Computed values

With HISS, we obtain for a near-interface sulfur vacancy in the hBN/monolayer MoS2 heterostructure (1.5 Å into the monolayer MoS2 from interface 1, total charge 0, reaction: the S vacancy + H2 → 2 H on its cations) (remark: one path at one site in one model; may include a change elsewhere in the stack; a lower spin state wasn't relaxed; not checked against measurements) an energy barrier from the initial state to the transition state of 0.10 eV, an activation energy for the reverse reaction, E_a,r of 0.93 eV and a total-energy change from initial to final state of -0.83 eV. With ωB97M-V/SMD//B3LYP-D4, we obtain for the first TS of the aqueous Sn(OH)3-OSn(OH)3 + HF reaction (Sn-O bond breaking, cluster model of SnO2) (4 further explicit waters, etchant at 1 mol/L, a path on which the metal first binds the new group; at this point: Sn-F forms and H transfer) a Sn–O(leaving group) Wiberg bond index of 0.39, an IAO partial charge of the central Sn of 1.98 e and a charge of the departing O atom in the intrinsic atomic orbital basis of -0.85 e. With transition-state theory on rev-vdW-DF2//r2SCAN+rVV10, we obtain for the reaction Ru(tmm)(CO)3 → Ru(tmm)(CO)2* + CO (Ru(tmm)(CO)3 = tricarbonyl(trimethylenemethane)ruthenium) at a full inhibitor layer of acetylacetone (enol) (bound by Hacac + OH* → C5H7O2* + H2O; 2.8 per nm²) on wz-CoO(0001) with 5.7 bridging OH nm⁻², as a model of the native oxide on cobalt (A = 1.40 nm², P = 10 Pa) (remark: not checked against measurements; a higher saddle may lie on the way; this method nearly closes the oxide's gap; with estimated vibrations) a log10 of the forward rate constant from the adsorbed state (s⁻¹) at 250 °C of -13.2. With HSE06 on r2SCAN geometries, we obtain for an O atom (bonded to 3 Ga; 2.66 Å from the defect) at interstitial H (charge -1; as H on metal; nearest metals Ga at 1.6 Å, Ga at 2.2 Å, Ga at 3.2 Å, Ga at 3.3 Å and In at 3.4 Å) in amorphous In-Ga-Zn-O (In:Ga:Zn = 1:4:1) (remark: such values missed their lab check; a learned potential made the glass; usually not the lowest form at this charge; includes a lasting rearrangement of the glass) a ¹⁷O C_Q of -4.62 MHz.